First-principles data

CsMg₄As₃ (P4/mmm) by the study of doping limits (r2SCAN, against HSE06's band edges) => p-type Fermi level limit above Ev -0.11 eV, CBM energy minus n-type Fermi-level pinning energy -0.45 eV